Compound  Symmetry  System  Theory  Remark  Core-level Lu 4d binding-energy shift (relative to Lu on Hf's site at charge -1) [eV]
monoclinic HfO2  P21/c  Lu on Hf's site next to Nb on Hf's site, charge 0, atom: Lu with 7 O at 2.13 to 2.31 Å, part of the defect  PBEsol ΔSCF on r2SCAN geometries  such values missed their lab check, which had only other elements  0.31